* clean Cu(111) vs. amorphous HfO2 with 6.7 OH/nm², initial uptake of trichloro(cyclopentadienyl)hafnium with no inhibitor, 10 Pa precursor partial pressure: transition-state theory on r²SCAN+rVV10 (no better than guessing on published processes) (remark: this method missed its lab check on sticking probabilities; first steps on ideal surfaces, not a film's selectivity; one patch of a glass that a learned potential made; the limits are for a further step that takes 1 s or no time; this approach missed its lab check on selectivity; uptake on HfO2 may be too high) lower limit of log10 of the uptake rate on Cu(111) over that on HfO2 (150 °C) -2.9, lower limit of log10 of the uptake rate on Cu(111) over that on HfO2 (250 °C) -5.7, lower limit of log10 of the uptake rate on Cu(111) over that on HfO2 (350 °C) -7.6, upper limit of log10 of the uptake rate on Cu(111) over that on HfO2 (150 °C) 0.0, upper limit of log10 of the uptake rate on Cu(111) over that on HfO2 (250 °C) 0.0, upper limit of log10 of the uptake rate on Cu(111) over that on HfO2 (350 °C) 0.0